Relaxed structures from a DFT study of a free-standing (001) film of 6 cation layers cut from monoclinic (P21/c) ZrO2; 2×1 cell, bare, doped with 1 Ce for Zr per 54 Å² cell

They can include metastable forms, forms that only their symmetry keeps from distorting, and reference structures, such as a clean host or a free molecule. Many lattices were held, and may come from another functional. Learned potentials proposed many of the starting structures, and made any amorphous part.

A film (1 Ce, 48 O and 23 Zr atoms), relaxed in r2SCAN+rVV10:
72
Lattice="10.2594 0 0 0 5.2336 0 0 0 29.4" pbc="T T F"
O 9.232 1.501 7.023
O 6.882 4.36 7.04
O 4.015 4.4 7.071
O 1.057 4.098 7.221
Zr 8.036 0.362 8.045
Zr 5.494 3.414 8.012
Zr 0.088 2.7 8.163
Zr 2.551 4.88 8.292
O 6.687 1.779 8.612
O 1.626 1.496 8.667
O 8.987 4.014 9.161
O 3.899 3.63 9.469
O 3.855 0.961 9.603
O 9.117 1.367 9.702
O 6.364 4.137 9.768
O 1.251 3.857 9.883
Zr 2.618 2.317 10.522
Zr 7.594 2.525 10.504
Zr 4.816 5.008 10.93
Zr 9.998 5.022 10.859
O 1.246 1.077 11.401
O 6.363 1.183 11.36
O 8.438 3.938 11.821
O 3.288 3.878 11.96
O 3.694 1.297 12.21
O 8.8 1.337 12.239
O 5.774 4.112 12.618
O 0.569 4.151 12.636
Zr 2.138 0.196 13.17
Zr 7.285 0.246 13.157
Zr 9.545 2.828 13.53
Zr 4.417 2.838 13.551
O 0.857 1.549 14.039
O 5.991 1.551 14.028
O 2.865 3.945 14.546
O 8.012 3.951 14.481
O 3.272 1.289 14.817
O 8.389 1.29 14.863
O 0.148 3.681 15.327
O 5.28 3.687 15.312
Zr 1.718 2.393 15.807
Zr 6.857 2.41 15.82
Zr 3.992 5.028 16.185
Zr 9.122 5 16.187
O 0.381 1.108 16.727
O 5.563 1.086 16.704
O 2.449 3.921 17.143
O 7.594 3.921 17.108
O 2.837 1.345 17.423
O 7.965 1.322 17.512
O 10.026 4.087 17.995
O 4.891 4.153 17.959
Zr 1.299 0.236 18.465
Zr 6.424 0.211 18.458
Zr 3.528 2.886 18.806
Zr 8.808 2.733 18.861
O 4.935 1.354 19.455
O 10.093 1.22 19.554
O 7.234 3.878 19.664
O 2.267 4.216 19.744
O 2.356 1.552 19.965
O 7.449 1.238 20.169
O 9.634 3.544 20.712
O 4.499 3.669 20.694
Zr 3.66 0.273 21.042
Zr 6.076 2.514 21.169
Zr 8.306 4.907 21.332
Ce 0.775 1.969 21.559
O 5.134 1.086 22.12
O 2.172 0.581 22.329
O 7.142 3.719 22.346
O 9.466 0.898 22.377

A film (1 Ce, 48 O and 23 Zr atoms), relaxed in r2SCAN+rVV10:
72
Lattice="10.2594 0 0 0 5.2336 0 0 0 29.4" pbc="T T F"
O 9.221 1.452 7.011
O 6.863 4.307 7.043
O 4 4.34 7.07
O 1.04 4.054 7.216
Zr 8.028 0.312 8.033
Zr 5.478 3.357 8.017
Zr 0.076 2.65 8.154
Zr 2.537 4.83 8.288
O 6.677 1.723 8.607
O 1.62 1.452 8.655
O 8.971 3.961 9.155
O 3.883 3.584 9.471
O 3.844 0.914 9.603
O 9.11 1.314 9.688
O 6.346 4.074 9.777
O 1.235 3.808 9.879
Zr 2.604 2.27 10.52
Zr 7.587 2.469 10.498
Zr 4.8 4.959 10.931
Zr 9.982 4.974 10.854
O 1.234 1.026 11.389
O 6.35 1.13 11.354
O 8.419 3.889 11.816
O 3.268 3.831 11.962
O 3.679 1.253 12.211
O 8.786 1.29 12.224
O 0.549 4.112 12.636
O 5.747 4.072 12.631
Zr 7.269 0.201 13.146
Zr 2.122 0.153 13.169
Zr 9.532 2.781 13.523
Zr 4.39 2.794 13.558
O 0.854 1.518 14.019
O 5.97 1.506 14.021
O 7.987 3.907 14.473
O 2.842 3.905 14.555
O 3.256 1.245 14.823
O 8.377 1.246 14.843
O 0.116 3.609 15.326
O 5.253 3.639 15.337
Zr 1.7 2.341 15.814
Zr 6.842 2.362 15.8
Zr 3.973 4.989 16.196
Zr 9.095 4.952 16.173
O 0.418 0.992 16.675
O 5.524 1.065 16.712
O 7.571 3.841 17.102
O 2.439 3.88 17.165
O 2.833 1.315 17.441
O 7.93 1.268 17.493
O 9.985 4.066 17.945
O 4.817 4.181 18.032
Zr 1.314 0.099 18.434
Zr 6.329 0.276 18.506
Zr 8.713 2.763 18.782
Zr 3.505 2.824 18.877
O 10.136 1.301 19.375
O 5.007 1.48 19.549
O 7.263 4.03 19.65
O 1.959 3.788 19.786
O 2.362 1.193 19.942
O 7.518 1.407 20.17
O 9.633 3.581 20.637
O 4.491 3.774 20.739
Zr 0.845 2.191 21.053
Zr 6.191 2.768 21.168
Zr 8.5 5.111 21.254
Ce 3.697 0.462 21.607
O 9.867 1.008 22.092
O 5.41 1.365 22.328
O 7.234 4.022 22.303
O 2.354 1.842 22.389

A film (1 Ce, 48 O and 23 Zr atoms), relaxed in r2SCAN+rVV10:
72
Lattice="10.2594 0 0 0 5.2336 0 0 0 29.4" pbc="T T F"
O 9.19 1.52 6.989
O 3.977 4.435 7.036
O 6.845 4.383 6.991
O 1.031 4.097 7.181
Zr 7.987 0.386 8.008
Zr 5.454 3.442 7.967
Zr 0.04 2.72 8.13
Zr 2.508 4.898 8.259
O 6.638 1.806 8.574
O 1.555 1.498 8.668
O 8.953 4.047 9.114
O 3.858 3.644 9.433
O 3.801 0.981 9.57
O 9.064 1.398 9.668
O 6.327 4.175 9.712
O 1.217 3.89 9.848
Zr 2.57 2.338 10.494
Zr 7.542 2.554 10.468
Zr 9.963 5.055 10.819
Zr 4.775 5.029 10.89
O 6.317 1.205 11.321
O 1.186 1.131 11.415
O 8.416 3.965 11.765
O 3.256 3.898 11.927
O 3.647 1.307 12.173
O 8.758 1.361 12.204
O 5.762 4.099 12.54
O 0.554 4.15 12.575
Zr 7.256 0.255 13.109
Zr 2.092 0.215 13.15
Zr 9.524 2.85 13.49
Zr 4.39 2.852 13.499
O 5.938 1.531 13.992
O 0.782 1.513 14.099
O 8.018 3.989 14.412
O 2.85 3.958 14.51
O 3.228 1.315 14.773
O 8.358 1.334 14.82
O 5.284 3.722 15.222
O 0.178 3.771 15.244
Zr 1.696 2.442 15.788
Zr 6.804 2.402 15.774
Zr 9.119 5.046 16.135
Zr 4.003 5.057 16.128
O 5.513 1.11 16.691
O 0.267 1.348 16.899
O 7.653 3.865 17
O 2.47 3.959 17.118
O 7.874 1.193 17.419
O 2.843 1.368 17.36
O 4.941 4.098 17.852
O 10.11 4.189 17.861
Zr 1.401 0.224 18.428
Zr 6.402 0.145 18.471
Ce 8.98 2.584 18.739
Zr 3.579 2.894 18.799
O 4.931 1.344 19.426
O 7.342 3.853 19.607
O 2.397 4.288 19.708
O 10.136 0.838 19.79
O 2.296 1.635 19.914
O 7.466 1.161 20.156
O 4.635 3.753 20.603
O 9.871 3.377 20.776
Zr 3.678 0.335 21.041
Zr 6.158 2.53 21.137
Zr 8.502 4.839 21.256
Zr 0.714 1.711 21.46
O 5.141 1.166 22.097
O 2.209 0.688 22.301
O 7.284 3.7 22.27
O 9.528 0.826 22.411

A film (1 Ce, 48 O and 23 Zr atoms), relaxed in r2SCAN+rVV10:
72
Lattice="10.2594 0 0 0 5.2336 0 0 0 29.4" pbc="T T F"
O 9.198 1.509 7.009
O 3.987 4.423 7.039
O 6.86 4.378 6.998
O 1.038 4.092 7.191
Zr 7.995 0.375 8.03
Zr 5.468 3.435 7.969
Zr 0.052 2.712 8.142
Zr 2.52 4.891 8.263
O 6.649 1.801 8.589
O 1.574 1.495 8.665
O 8.966 4.038 9.132
O 3.876 3.639 9.437
O 3.821 0.976 9.564
O 9.074 1.39 9.692
O 6.346 4.176 9.71
O 1.23 3.879 9.858
Zr 2.59 2.331 10.493
Zr 7.55 2.55 10.483
Zr 9.973 5.043 10.834
Zr 4.794 5.027 10.889
O 6.336 1.195 11.334
O 1.208 1.113 11.404
O 8.431 3.947 11.786
O 3.273 3.895 11.931
O 3.67 1.304 12.167
O 8.773 1.34 12.235
O 5.786 4.084 12.525
O 0.56 4.151 12.603
Zr 2.111 0.213 13.141
Zr 7.264 0.24 13.133
Zr 9.536 2.837 13.507
Zr 4.415 2.85 13.499
O 5.965 1.539 13.997
O 0.814 1.528 14.067
O 8.022 3.96 14.444
O 2.861 3.954 14.517
O 3.244 1.313 14.764
O 8.361 1.296 14.859
O 5.316 3.747 15.19
O 0.164 3.721 15.293
Zr 1.707 2.414 15.794
Zr 6.831 2.412 15.799
Zr 3.985 5.042 16.1
Zr 9.126 5.017 16.172
O 5.522 1.113 16.66
O 0.349 1.183 16.799
O 7.672 3.868 17.062
O 2.423 3.971 17.124
O 2.859 1.368 17.38
O 8.002 1.309 17.51
O 4.893 4.001 17.739
O 10.089 4.049 17.98
Zr 1.36 0.222 18.426
Ce 6.384 0.093 18.552
Zr 8.951 2.639 18.824
Zr 3.529 2.933 18.816
O 4.852 1.471 19.55
O 10.057 1.012 19.65
O 7.469 3.712 19.699
O 2.376 4.306 19.762
O 2.246 1.634 19.894
O 7.45 1.143 20.351
O 4.771 3.942 20.496
O 9.87 3.429 20.766
Zr 3.646 0.414 21.065
Zr 6.127 2.56 21.21
Zr 8.488 4.823 21.35
Zr 0.688 1.775 21.401
O 5.034 1.292 22.192
O 2.183 0.819 22.314
O 9.583 0.829 22.402
O 7.233 3.741 22.366

A film (1 Ce, 48 O and 23 Zr atoms), relaxed in r2SCAN+rVV10:
72
Lattice="10.2594 0 0 0 5.2336 0 0 0 29.4" pbc="T T F"
O 6.838 4.356 7.025
O 9.155 1.482 7.056
O 3.969 4.405 7.058
O 1.019 4.043 7.209
Zr 5.445 3.415 7.995
Zr 7.95 0.352 8.08
Zr 0.019 2.685 8.176
Zr 2.494 4.857 8.278
O 1.534 1.452 8.695
O 6.606 1.78 8.652
O 8.945 4.023 9.158
O 3.852 3.6 9.447
O 3.791 0.932 9.589
O 9.028 1.375 9.742
O 6.325 4.172 9.733
O 1.208 3.85 9.878
Zr 2.568 2.295 10.511
Zr 7.503 2.528 10.543
Zr 9.953 5.019 10.848
Zr 4.76 4.985 10.921
O 1.17 1.104 11.432
O 6.28 1.18 11.421
O 8.418 3.935 11.807
O 3.267 3.836 11.937
O 3.645 1.244 12.189
O 8.714 1.333 12.277
O 5.799 3.997 12.531
O 0.548 4.128 12.607
Zr 2.068 0.197 13.174
Zr 7.231 0.197 13.177
Zr 4.404 2.783 13.512
Zr 9.538 2.811 13.519
O 0.776 1.516 14.094
O 5.861 1.328 14.173
O 8.033 3.937 14.474
O 2.884 3.954 14.484
O 3.166 1.394 14.737
O 8.371 1.289 14.898
O 5.378 3.614 15.198
O 0.186 3.754 15.301
Zr 1.717 2.48 15.831
Zr 6.938 2.452 15.855
Ce 4.168 5.173 16.127
Zr 9.182 5.049 16.222
O 0.411 1.185 16.796
O 5.69 1.279 16.941
O 7.683 3.937 17.112
O 2.493 3.98 17.196
O 2.888 1.458 17.418
O 8.092 1.304 17.605
O 10.128 4.084 18.006
O 5.055 4.16 17.991
Zr 1.425 0.258 18.456
Zr 6.523 0.252 18.598
Zr 8.945 2.725 18.89
Zr 3.623 2.969 18.859
O 4.982 1.41 19.548
O 10.14 1.103 19.653
O 7.435 3.886 19.69
O 2.409 4.327 19.791
O 2.349 1.651 19.923
O 7.517 1.242 20.269
O 4.656 3.809 20.713
O 9.857 3.485 20.777
Zr 3.713 0.409 21.107
Zr 6.166 2.583 21.246
Zr 0.77 1.85 21.396
Zr 8.509 4.902 21.355
O 5.182 1.212 22.203
O 2.248 0.884 22.335
O 9.642 0.906 22.375
O 7.298 3.778 22.373

A film (1 Ce, 48 O and 23 Zr atoms), relaxed in r2SCAN+rVV10:
72
Lattice="10.2594 0 0 0 5.2336 0 0 0 29.4" pbc="T T F"
O 6.725 4.468 6.993
O 3.8 4.516 7.067
O 9.005 1.531 7.175
O 0.881 4.037 7.29
Zr 5.307 3.525 7.911
Zr 7.772 0.415 8.188
Zr 10.113 2.722 8.301
Zr 2.33 4.894 8.337
O 6.426 1.898 8.666
O 1.338 1.448 8.832
O 8.817 4.114 9.243
O 3.749 3.633 9.458
O 3.644 0.982 9.61
O 6.211 4.342 9.611
O 8.827 1.458 9.88
O 1.113 3.882 9.952
Zr 2.457 2.348 10.572
Zr 7.243 2.685 10.55
Zr 4.66 5.05 10.885
Zr 9.852 5.086 10.953
O 6.251 1.133 11.394
O 1.153 1.108 11.545
O 8.459 3.774 11.864
O 3.222 3.898 11.999
O 3.633 1.28 12.235
O 5.787 3.746 12.223
O 8.869 1.129 12.454
O 0.57 4.092 12.677
Zr 2.098 0.143 13.23
Ce 7.156 0.051 13.287
Zr 4.405 2.801 13.545
Zr 9.621 2.713 13.575
O 0.865 1.456 14.218
O 5.957 1.62 14.172
O 8.181 3.807 14.608
O 2.955 3.924 14.603
O 3.319 1.301 14.841
O 8.39 1.254 15.059
O 5.492 3.948 15.081
O 0.301 3.726 15.362
Zr 1.798 2.409 15.887
Zr 6.917 2.461 15.91
Zr 4.119 5.069 16.195
Zr 9.251 4.993 16.262
O 5.63 1.141 16.808
O 0.426 1.184 16.894
O 2.58 3.957 17.196
O 7.706 3.963 17.158
O 2.956 1.357 17.439
O 8.022 1.335 17.65
O 5.069 4.075 17.861
O 10.175 4.037 18.05
Zr 1.455 0.22 18.492
Zr 6.522 0.185 18.545
Zr 8.973 2.676 18.922
Zr 3.673 2.918 18.859
O 5.004 1.354 19.514
O 10.156 1.038 19.7
O 7.452 3.839 19.694
O 2.45 4.27 19.797
O 2.372 1.618 19.94
O 7.526 1.182 20.279
O 4.728 3.788 20.632
O 9.871 3.429 20.811
Zr 3.728 0.356 21.097
Zr 6.201 2.533 21.23
Zr 0.778 1.787 21.431
Zr 8.518 4.86 21.361
O 5.17 1.193 22.191
O 2.253 0.776 22.332
O 9.64 0.859 22.407
O 7.3 3.734 22.375

A film (1 Ce, 48 O and 23 Zr atoms), relaxed in r2SCAN+rVV10:
72
Lattice="10.2594 0 0 0 5.2336 0 0 0 29.4" pbc="T T F"
O 6.813 4.433 7.006
O 3.943 4.473 7.042
O 9.126 1.542 7.057
O 1.011 4.085 7.202
Zr 5.421 3.493 7.978
Zr 7.918 0.416 8.084
Zr 10.252 2.744 8.172
Zr 2.474 4.913 8.273
O 6.579 1.864 8.646
O 1.49 1.492 8.708
O 8.929 4.089 9.147
O 3.837 3.675 9.443
O 3.778 1.021 9.556
O 6.322 4.286 9.702
O 8.989 1.433 9.752
O 1.186 3.896 9.872
Zr 2.524 2.342 10.505
Zr 7.475 2.619 10.523
Zr 4.743 5.077 10.893
Zr 9.948 5.079 10.854
O 1.152 1.138 11.441
O 6.228 1.357 11.461
O 8.436 3.96 11.816
O 3.241 3.906 11.906
O 3.571 1.229 12.149
O 8.765 1.338 12.294
O 5.851 4.171 12.471
O 0.546 4.147 12.635
Zr 2.091 0.152 13.203
Zr 7.327 0.208 13.191
Ce 4.513 2.752 13.518
Zr 9.57 2.804 13.561
O 0.866 1.54 14.093
O 6.052 1.387 14.22
O 8.046 3.933 14.501
O 2.858 3.943 14.61
O 3.253 1.228 14.858
O 8.461 1.292 14.949
O 0.186 3.688 15.354
O 5.392 3.723 15.368
Zr 1.759 2.393 15.851
Zr 6.923 2.378 15.931
Zr 4.049 5.023 16.234
Zr 9.176 4.989 16.243
O 0.406 1.124 16.806
O 5.593 1.109 16.828
O 2.503 3.925 17.204
O 7.672 3.895 17.168
O 2.897 1.348 17.448
O 8.002 1.29 17.604
O 10.104 4.036 18.042
O 4.954 4.134 18.002
Zr 1.381 0.216 18.482
Zr 6.443 0.201 18.567
Zr 8.872 2.705 18.909
Zr 3.576 2.903 18.889
O 4.933 1.359 19.547
O 10.086 1.083 19.646
O 7.341 3.848 19.709
O 2.343 4.261 19.808
O 2.293 1.594 19.947
O 7.456 1.199 20.265
O 4.577 3.734 20.739
O 9.77 3.444 20.798
Zr 3.641 0.342 21.127
Zr 6.103 2.52 21.258
Zr 0.697 1.804 21.403
Zr 8.415 4.857 21.371
O 5.123 1.135 22.207
O 2.17 0.817 22.345
O 9.566 0.862 22.376
O 7.219 3.72 22.394
